Computed values

optB86b-vdW on r²SCAN geometries predicts that Bi_Ta in tantalum heminitride (Ta2N) [P-31m] (rich limits set by the pure elements or spontaneous vacancies, ignoring other compounds) (remark: not checked against measurements) has a Bi impurity formation energy in the Ta-rich limit, referenced to bulk Bi of 5.32 eV and a Bi impurity formation energy in the N-rich limit, referenced to bulk Bi of 3.78 eV.
PBEsol on r²SCAN geometries gives Au on N's site in Ti2CN [I41/amd] (an ordered alloy) (remark: not checked against measurements) a dissolution energy of Au with bulk Au and N2 as reference states of 7.48 eV.
PBEsol on rescaled r²SCAN geometries predicts that interstitial B in Ni2Si [Pnma] (most stable site, B taken from α-rhombohedral B) (remark: not checked against measurements) has a heat of solution without zero-point correction of 2.07 eV.
DD-PBE0 on r²SCAN geometries predicts that Mo interstitial in a-Y2Si2O7 (charge +2, Fermi level at mid-gap, mean over cells' lowest sites) (remark: not checked against measurements; a learned potential made the glass) has a solution energy relative to a free Mo atom of -3.79 eV.
HSE06 on r²SCAN geometries predicts that interstitial Ir in borosilicate glass at 4 B : 15 Si (charge 0, mean over cells' lowest sites) (remark: not checked against measurements; the glass is a bond-switching model) has a solution energy relative to a free Ir atom of -1.63 eV.
r2SCAN predicts that Li_Al in Ti2AlC [P6_3/mmc] (remark: not checked against measurements; a structure wasn't relaxed in its final electronic state) has a Li impurity formation energy, referenced to bulk Li and bulk Al of 1.77 eV.
PBEsol on r²SCAN geometries predicts that Ir_i in titanium disilicide (TiSi2) [Cmcm] (remark: not checked against measurements) has a solution energy of Ir relative to bulk Ir of 1.00 eV.
r2SCAN predicts that an extra Ru atom in amorphous Ge2As3Se5 (charge -1, Fermi level at mid-gap, mean over cells' lowest sites) (remark: not checked against measurements; a learned potential made the glass; the guest binds to a flaw of the glass in some cells; the glass settled further in some cells) has a solution energy referenced to bulk Ru of 0.25 eV and a solution energy relative to a free Ru atom of -6.02 eV.
RPBE on r²SCAN geometries predicts that potassium replacing titanium in titanium nitride [No. 225] (remark: not checked against measurements) has a K impurity formation energy, referenced to bulk K and bulk Ti of 6.85 eV.
optB86b-vdW on r²SCAN geometries predicts that K_Si in titanium monosilicide (TiSi) [Pnma] (rich limits set by the pure elements or spontaneous vacancies, ignoring other compounds) (remark: not checked against measurements) has a K impurity formation energy in the Ti-rich limit, referenced to bulk K of 4.95 eV and a K impurity formation energy in the Si-rich limit, referenced to bulk K of 6.50 eV.
PBEsol on r²SCAN geometries gives an extra P atom in amorphous Ru50Ti50 (relaxed from the largest voids, mean over sites) (remark: not checked against measurements; a learned potential made the glass; the glass settled further at some sites) a solution energy referenced to bulk P of -2.22 eV and a saddle-point energy of the lowest-barrier hop relative to bulk P of -1.27 eV.
PBEsol on r²SCAN geometries gives Sn_i in zirconium boride (ZrB2) [P6/mmm] (remark: not checked against measurements; may not be converged with the cell's size; it pushes an atom of B off its site) a solution energy of Sn relative to bulk Sn of 11.90 eV.